Calculated properties

Within r²SCAN, monoclinic La₆Ga₁₁TaO₂₈ (C2) is found to have an electronic permittivity by r2SCAN of 3.88. 2H-GaAs was studied in r²SCAN, where its electronic permittivity by r2SCAN equals 10.93. Experiment gives GaAs (F-43m) an electronic permittivity of 10.88 (300 K). Within r²SCAN, alpha-MoO₃ is found to have an electronic permittivity by r2SCAN of 4.96. Measurements on it find an electronic permittivity of 5.7. Within r²SCAN, LiGeSbSe3 (P21/c) is found to have an electronic permittivity by r2SCAN of 17.44. Within r²SCAN, monoclinic In₄Sb₂S₉ (P2₁/m) is found to have an electronic permittivity by r2SCAN of 7.67. Within r²SCAN, tetragonal NiSi₃P₄ (I-42m) is found to have an electronic permittivity by r2SCAN of 16.01. Within r²SCAN, wurtzite-stannite Cu2CdGeS4 (Pmn21) is found to have an electronic permittivity by r2SCAN of 7.79. CsBiO2 (C2/c) was studied in r²SCAN, where its electronic permittivity by r2SCAN equals 3.62. rhombohedral Ca₂PI (R-3m) was studied in r²SCAN, where its electronic permittivity by r2SCAN equals 5.38. tetragonal AgIn₃As₂S₂ (P-4m2) was studied in r²SCAN, where its electronic permittivity by r2SCAN equals 10.41. Within r²SCAN, monoclinic Ca₃La₄O₉ (Cc) is found to have an electronic permittivity by r2SCAN of 4.30. Cd4TeSe3 (I-42m) was studied in r²SCAN, where its electronic permittivity by r2SCAN equals 6.83. monoclinic SrPbO₂ (C2/c) was studied in r²SCAN, where its electronic permittivity by r2SCAN equals 5.37. Within r²SCAN, orthorhombic AlTaBr₈ (Cmcm) is found to have an electronic permittivity by r2SCAN of 3.61. Within r²SCAN, enargite-type Cu₃PSe₄ is found to have an electronic permittivity by r2SCAN of 12.42. tetragonal AgAl₃As₂Te₂ (P-4m2) was studied in r²SCAN, where its electronic permittivity by r2SCAN equals 8.01.